Calculated properties

orthorhombic CaMnO3 / HSE06 / maximum on-site magnetic moment 2.54 Bohr magnetons / net magnetization 0.00 T / energy of the lowest non-ferromagnetic order relative to the ferromagnetic state -37 meV per magnetic atom [measured: ordered moment = 2.75 μB (orthorhombic perovskite, for Mn)]
MoHg7SbP12 (P-3) / r2SCAN+rVV10 / maximum on-site magnetic moment 1.80 Bohr magnetons / net magnetization 0.00 T / energy of the lowest non-ferromagnetic order relative to the ferromagnetic state -5 meV per magnetic atom
Ni5Pt3 (P3m1) / r2SCAN (remark: the magnetic order is undecided) / maximum on-site magnetic moment 0.98 Bohr magnetons / net magnetization 0.57 T / absolute value of the spin polarization at E_F 59 % / energy of the lowest non-ferromagnetic order relative to the ferromagnetic state -1 meV per magnetic atom
MnCu2P2 (P-3m1) / r2SCAN / maximum on-site magnetic moment 3.76 Bohr magnetons / net magnetization 0.55 T / absolute value of the spin polarization at E_F 47 % / energy of the lowest non-ferromagnetic order relative to the ferromagnetic state 81 meV per magnetic atom